MgIn2Se4 (R-3m), neutral Se vacancy (3-fold site), 28-atom cell, from the pure elements
functional: rev-vdW-DF2
E_f: 2.24 eV

Sn₂GeSe₆ (P3̄1m), 2D form, 1 monolayer
functional: LDA
VBM depth below vacuum: 6.04 eV